Calculated properties

[r2SCAN+rVV10] a Ge dangling bond (backed by three O) near the interface of nitrided GeO2 on Ge(001), 5.1 Å into the amorphous GeO2 from interface 1, total charge 0, reaction: Ge• + H2 → Ge-H + H (remark: one path at one site in one model; a doubtful saddle; no saddle lies above both ends; not checked against measurements): energy of the transition state relative to the neutral dangling bond alone and H2 in the gas = 0.92 eV
[r²SCAN] melt-quenched amorphous InGaZnO4 (quench rate 270 K/ps), In atom (bonded to 5 O; 3.04 Å from the defect) at an O vacancy (charge 0; the missing O was bonded to 2 In and 1 Ga; nearest metals Ga at 1.7 Å, In at 2.0 Å, In at 2.5 Å, Zn at 2.9 Å and In at 3.0 Å) (remark: not checked against measurements; a learned potential made the glass; with the core hole its sign may differ): initial-state In 1s binding-energy shift (relative to its element's mean in the defect-free film) = 0.19 eV, initial-state In 1s binding-energy shift (relative to the same atom without the defect) = 0.13 eV
[HSE06 ΔSCF on r2SCAN+rVV10 geometries] gaseous triethoxyarsine (As(OEt)3), C atom (bonded to 2 H, O and C; one of 3 alike), one molecule in free space (remark: its lab check passed, but lacked some of these elements): core-level C 1s binding energy (from the vacuum level, calibrated to one measured line) = 292.02 eV, core-level C 1s binding-energy shift (relative to C bonded to 4 H in gaseous CH4) = 1.18 eV
[ωB97M(2)//PBE0-D3(BJ)] gas-phase reaction RuO4 → RuO2 + O2 (remark: not checked against measurements): reaction enthalpy at 298 K = 340.2 kJ/mol
[r2SCAN+rVV10] clean (10-10)-oriented GaN surface, C atom (in C2H5O; bonded to 2 H, O and C) of reacted EtOH (split into C2H5O (on Ga) and H (on N)), θ = 1.01 nm⁻² (remark: other products may be lower): bond length C-H = 1.10 Å, bond length C-O = 1.41 Å, bond length C-C = 1.53 Å, height above the adsorbate-free surface's top heavy atom = 2.6 Å
[harmonic transition-state theory on r2SCAN+rVV10//rev-vdW-DF2] the reaction CH3CNCH3* → CH3NCCH2* + H* on Al-terminated RuAl(100) (remark: the same calculation in rev-vdW-DF2 missed its lab check on barriers): log10 of the forward rate constant in s⁻¹ (200 °C) = -3.1, log10 of the forward rate constant in s⁻¹ (300 °C) = -0.4, log10 of the forward rate constant in s⁻¹ (400 °C) = 1.5, log10 of the backward rate constant in s⁻¹ (300 °C, per site at unit coverages) = 3.1
[PBE0-D3(BJ)//ωB97X-D3(BJ)] gas-phase dissociative electron attachment e⁻ + C6HF5 → C6HF4⁻ (SMILES Fc1[c]cc(F)c(F)c1F) + F, parent molecule: pentafluorobenzene (remark: not checked against measurements): thermochemical threshold energy at 0 K = 2.93 eV
[r2SCAN + transition-state theory with r2SCAN vibrations] IrAl (Pm-3m), Ir–Al vacancy pair (remark: this method missed its lab check on diffusion in compounds; a lower path may exist): log10 of the defect's own diffusion coefficient in cm²/s at 300 °C = -27.4